Calculated properties

Q: What does a mean-field microkinetic model on rev-vdW-DF2 (worse than guessing on published processes) give for thermal ALD of IrAl on Al/Ir-terminated IrAl(110) from Ir(EtCp)(cod), then AlCl3, then H2 (doses: 10 Pa for 2 s then 100 Pa for 10 s then 100 Pa for 10 s, with 5 s purges, cod: 1,5-cyclooctadiene) (remark: this model missed its lab check; the model has no sink for the precursor's carbon, so any that stays limits growth; no growth of IrAl; that may be false, as this functional puts deposition too far uphill; not yet steady)?
A: The net Ir growth per cycle (200 °C) is 0.018 atoms/nm².

Task: estimate the result of a mean-field microkinetic model on RPBE//rev-vdW-DF2 (worse than guessing on published processes) for two-step (AB) thermal ALD of Ir on single-crystal Ir(111), A = IrF6, B = (CH3)3CNH2 (doses: 10 Pa for 2 s then 100 Pa for 10 s, with 5 s purges) (remark: this model missed its lab check; etching, with solid C favoured; that may be false, as this functional puts deposition too far uphill; not yet steady; etching may be this functional's error).
Answer: net Ir growth per cycle (400 °C) -3.0 atoms/nm²